At the HSE12s level, the (11-20) facet of Sc₂SiSe [R-3m, #166] (slab thickness = 3.8 Å) (remark: doubtful: this k-mesh is coarse for a metal) shows an electron affinity of 3.7 eV.

At the r²SCAN level, the (11-20) facet of SnMnTl₂Cl₆ [R-3, #148] (slab thickness = 11.1 Å) (remark: not the ground state) shows an electron affinity of 3.2 eV.

At the GGA-PBEsol level, Rh substituting for Co in Mn2CoGe [F-43m] (1 in 8) (remark: doubtful) shows a density of states within about 0.4 eV of the Fermi level of 0.742 states/eV per atom, a spin polarisation near the Fermi level of 66.15 %, a net spin moment of the cell of 24.01 μB and a largest spin moment on one atom of 2.665 μB.

At the MACE-MPA-0 (machine-learned potential) level, CdMg₃S₃Se [Pmmm, #47] shows a bulk modulus of 71 GPa.

At the rev-vdW-DF2 level, LuH₂Br [R-3m, #166] shows a mean electron effective mass of 0.61 m_e.

At the GGA-PBEsol level, the (010) surface of SrCa5Se6 [C2/m] (6.3 Å film) shows a calculated band gap of 1.1 eV.

According to TM, the (100) facet of Rb₂GeBr₂I₂ [I4/mmm, #139] (slab thickness = 13.6 Å) (remark: doubtful: it includes the strain energy of another functional's geometry) has a surface energy of 0.2 J/m2.

According to DFT-LDA, Nb substituting for Cr in CrCo3 [Pm-3m] (1 in 8) has a density of states within about 0.4 eV of the Fermi level of 1.425 states/eV per atom, a spin polarisation near the Fermi level of 5.39 % and a largest spin moment on one atom of 0.305 μB.

At the r²SCAN+D4 level, Ga_{Zn} (site 4 of 4) in Zn₆SSe₅ [R3, #146] (1 in every 24 substituted) (remark: doubtful: the moment doesn't fit the electron count, so bands are partly filled on this k-mesh) shows a net spin moment of the cell of 0.750 μB and a largest spin moment on one atom of 0.201 μB.

According to PBE0@PBE, the (11-20) surface of Ga3AlAs4 [P3m1] (8.0 Å film) has an ionization energy of 6.0 eV.

At the SevenNet-0 (machine-learned potential) level, Al₂BiBO₆ [C2, #5] shows a volume of 12 Å³/atom.

According to r²SCAN, HfNb4N5 [I4/m] has a lattice constant a of 7.094 Å and a lattice constant c of 4.370 Å.